LAK on r²SCAN geometries run on a-InGaZnO4 cooled at a rate of 270 × 10¹² K/s, O atom (bonded to 1 In and 3 Zn; 2.98 Å from the defect) at an O vacancy holding one H (charge +1; as H on metal; the missing O was bonded to 1 In, 1 Ga and 2 Zn; nearest metals Ga at 1.9 Å, In at 2.2 Å, Zn at 2.3 Å, Zn at 2.5 Å and Zn at 3.6 Å) (remark: such values missed their lab check; a learned potential made the glass; includes a lasting rearrangement of the glass) finished: quadrupole coupling C_Q of ¹⁷O = 0.75 MHz